[r2SCAN on r2SCAN+rVV10 geometries] Ru(0001) surface with a 1/4 ML p(2×2) oxygen adlayer in hcp hollow sites, surface Ru atom (bonded to 9 Ru, and to C of the adsorbate; 1.2 Å below the adsorbate-free surface's top heavy atom) beside reacted HfCp2Me2 (split into C11H13Hf (on O) and CH3 (on Ru)), coverage 0.99 × 10¹⁴ cm⁻² (remark: other products may be lower): ground-state Bader charge of Ru = 0.13 e, net Bader charge of the core-ionized ruthenium atom, core-hole charge included = -0.21 e